DFT results

## Al(CH3) adsorbates on θ-CuAl2(101) with Al/Cu termination, surface cell area 1.41 nm²
optB88-vdW//rev-vdW-DF2 results
remark: not checked against measurements
mean formation energy per adsorbate (0.7 per nm², against Al(s), CH4(g) and H2(g)): 0.17 eV
mean formation energy per adsorbate (4.3 per nm², against Al(s), CH4(g) and H2(g)): 0.07 eV
mean formation energy per adsorbate (5.7 per nm², against Al(s), CH4(g) and H2(g)): 0.03 eV
mean formation energy per adsorbate (7.1 per nm², against Al(s), CH4(g) and H2(g)): 0.04 eV
mean formation energy per adsorbate (8.5 per nm², against Al(s), CH4(g) and H2(g)): 0.12 eV
mean formation energy per adsorbate (9.9 per nm², against Al(s), CH4(g) and H2(g)): 0.25 eV

## adlayer of EtCp on Al-terminated NiAl(100), surface cell area 1.0 nm²
RPBE//rev-vdW-DF2 results
remark: not checked against measurements
mean formation energy per adsorbate (1.0 per nm², against CH4(g) and H2(g)): 6.82 eV
mean formation energy per adsorbate (2.0 per nm², against CH4(g) and H2(g)): 7.10 eV
mean formation energy per adsorbate (3.0 per nm², against CH4(g) and H2(g)): 7.47 eV
mean formation energy per adsorbate (4.0 per nm², against CH4(g) and H2(g)): 8.08 eV

## an adlayer of CH3CH(CH2)CH3 on Al/Cu-terminated η2-CuAl(001) (axes b < c < a), 1.23 nm² cell
RPBE//rev-vdW-DF2 results
remark: not checked against measurements
mean formation energy per adsorbate (5.7 per nm², against CH4(g) and H2(g)): 4.10 eV

## acac/Ir(100), 1.86 nm² cell, acac: acetylacetonate
RPBE//rev-vdW-DF2 results
remark: not checked against measurements; a forced packing, past saturation
mean formation energy per adsorbate (5.4 per nm², against CH4(g), H2O(g) and H2(g)): 8.40 eV